Computed values

ZB gallium monoarsenide, Pd_Ga defect, charge -1, spin 1, about C3v symmetry, nucleus: As with 4 Ga at 2.44 to 2.45 Å, 6.25 Å from the atom with the most spin, mean of 3 alike by DD-PBE0 on HSE06 geometries (remark: the ground state is unsure; sensitive to the k-mesh; the isotropic part lacks core polarization) => ⁷⁵As isotropic hyperfine coupling constant a_iso 8.94 MHz, ⁷⁵As anisotropic hyperfine constant b (A∥ = a + 2b) 2.73 MHz